With harmonic transition-state theory on RPBE//rev-vdW-DF2, we obtain for Ru–O bond scission in RuO(Me-amd)* to form Ru(Me-amd)* and O* on Ru(101̄5) (Me-amd: N,N'-dimethylacetamidinate) a log10(k_1/s⁻¹), forward step, T = 200 °C of 7.1, a log10(k_1/s⁻¹), forward step, T = 300 °C of 8.1, a log10(k_1/s⁻¹), forward step, T = 400 °C of 8.8 and a log10(k_rev/s⁻¹) at 300 °C, per site at unit coverages of 1.2. With harmonic transition-state theory on RPBE//rev-vdW-DF2, we obtain for the reaction CCCC* → 2 C2* on Si-terminated C54-TiSi2(111) (remark: the surface itself rearranges) a log10(k_1/s⁻¹), forward step, T = 200 °C of 1.4, a log10(k_1/s⁻¹), forward step, T = 300 °C of 3.5, a log10(k_1/s⁻¹), forward step, T = 400 °C of 5.0 and a log10(k_rev/s⁻¹) at 300 °C, per site at unit coverages of 4.8. Calculations on the reaction Ir(acac)(CO)2* → Ir(acac)(CO)* + CO* on Ir(111) precovered with 6.2 CH3 per nm² (1.61 nm² cell, acac: acetylacetonate) with harmonic transition-state theory on r2SCAN+rVV10//rev-vdW-DF2 (remark: the same calculation in rev-vdW-DF2 missed its lab check on clean surfaces' barriers; may be too fast, as any rise to the separated fragments isn't counted) yield a log10(k_1/s⁻¹), forward step, T = 200 °C of 8.5, a log10(k_1/s⁻¹), forward step, T = 300 °C of 9.3, a log10(k_1/s⁻¹), forward step, T = 400 °C of 9.9 and a log10 of the reactive sticking probability at 300 °C, assuming no blocking by the layer of 0.0. With harmonic transition-state theory on RPBE//rev-vdW-DF2, we obtain for the reaction Rh(cod)(Cp)* + O* → Rh(cyclo[CH2CH2CHCHCH2CHCHCH])(Cp)* + OH* on Rh(211) (cod: 1,5-cyclooctadiene) a log10 of the forward rate constant in s⁻¹ at 200 °C, per site at unit coverages of 0.0, a log10 of the forward rate constant in s⁻¹ at 300 °C, per site at unit coverages of 2.3, a log10 of the forward rate constant in s⁻¹ at 400 °C, per site at unit coverages of 3.9 and a log10(k_rev/s⁻¹) at 300 °C, per site at unit coverages of -11.3. With harmonic transition-state theory on optB88-vdW//rev-vdW-DF2, we obtain for the reaction HCO* → CH* + O* on Si-terminated tetragonal MoSi2(112) (remark: the same calculation in rev-vdW-DF2 missed its lab check on barriers) a log10(k_1/s⁻¹), forward step, T = 200 °C of 5.0, a log10(k_1/s⁻¹), forward step, T = 300 °C of 6.4 and a log10(k_1/s⁻¹), forward step, T = 400 °C of 7.5. With harmonic transition-state theory on optB88-vdW//rev-vdW-DF2, we obtain for the O-transfer step from adsorbed CH₃CO to the Mo(321) surface, CH₃CO* → CH₃C* + O* (remark: the same calculation in rev-vdW-DF2 missed its lab check on barriers) a log10(k_1/s⁻¹), forward step, T = 200 °C of 10.8, a log10(k_1/s⁻¹), forward step, T = 300 °C of 11.2, a log10(k_1/s⁻¹), forward step, T = 400 °C of 11.4 and a log10(k_rev/s⁻¹) at 300 °C, per site at unit coverages of -1.6. With harmonic transition-state theory on r2SCAN+rVV10//rev-vdW-DF2, we obtain for the dissociation of adsorbed Mo(NH₂)Cl₂ into adsorbed Mo(NH₂)Cl and Cl on Mo/N-terminated β-Mo₂N(001) (remark: the same calculation in rev-vdW-DF2 missed its lab check on barriers) a log10(k_1/s⁻¹), forward step, T = 200 °C of 12.2, a log10(k_1/s⁻¹), forward step, T = 300 °C of 12.3 and a log10(k_1/s⁻¹), forward step, T = 400 °C of 12.4. With harmonic transition-state theory on RPBE//rev-vdW-DF2, we obtain for TiCl₃_ads → TiCl₂_ads + Cl_ads on aluminum-terminated Al₃Ti(110) a log10(k_1/s⁻¹), forward step, T = 200 °C of 9.6, a log10(k_1/s⁻¹), forward step, T = 300 °C of 10.2, a log10(k_1/s⁻¹), forward step, T = 400 °C of 10.6 and a log10(k_rev/s⁻¹) at 300 °C, per site at unit coverages of 11.2. With harmonic transition-state theory on r2SCAN+rVV10//rev-vdW-DF2, we obtain for Al(C₂H₅)₃* + RhCl(CO)₂* -> Al(C₂H₅)₃Cl* + Rh(CO)₂* on Al/Rh-terminated RhAl (110) (remark: the same calculation in rev-vdW-DF2 missed its lab check on barriers; a lower path, on which other bonds change too, may exist) a log10 of the forward rate constant in s⁻¹ at 200 °C, per site at unit coverages of 9.1, a log10 of the forward rate constant in s⁻¹ at 300 °C, per site at unit coverages of 9.8, a log10 of the forward rate constant in s⁻¹ at 400 °C, per site at unit coverages of 10.3 and a log10(k_rev/s⁻¹) at 300 °C, per site at unit coverages of 8.4. Calculations on splitting of BH₂OC(CH₃)(CHC(CH₃)(O))* on Cu(111) into co-product adsorbates acetylacetonate (acac*) and BH₂* (acac: acetylacetonate) with harmonic transition-state theory on rev-vdW-DF2 (remark: this method missed its lab check on barriers) yield a log10(k_1/s⁻¹), forward step, T = 200 °C of 2.8, a log10(k_1/s⁻¹), forward step, T = 300 °C of 4.6, a log10(k_1/s⁻¹), forward step, T = 400 °C of 5.9, a log10(k_rev/s⁻¹) at 300 °C, per site at unit coverages of 10.5 and a log10 of the reactive uptake coefficient per gas-surface collision at T = 300 °C of -11.3. Calculations on the reaction AlH(EtCp)* → AlH* + (EtCp)* on Al/Ni-terminated NiAl(110) with harmonic transition-state theory on RPBE//rev-vdW-DF2 yield a log10(k_1/s⁻¹), forward step, T = 200 °C of -1.9, a log10(k_1/s⁻¹), forward step, T = 300 °C of 0.7, a log10(k_1/s⁻¹), forward step, T = 400 °C of 2.6 and a log10(k_rev/s⁻¹) at 300 °C, per site at unit coverages of 8.2. Calculations on the reaction Hhfac* → hfac* + H* on Al-terminated θ-CuAl2(001) (Hhfac: hexafluoroacetylacetone (enol), hfac: hexafluoroacetylacetonate) with harmonic transition-state theory on optB88-vdW//rev-vdW-DF2 (remark: the same calculation in rev-vdW-DF2 missed its lab check on barriers) yield a log10(k_1/s⁻¹), forward step, T = 200 °C of 5.9, a log10(k_1/s⁻¹), forward step, T = 300 °C of 7.3, a log10(k_1/s⁻¹), forward step, T = 400 °C of 8.2 and a log10 of the reactive uptake coefficient per gas-surface collision at T = 300 °C of 0.0.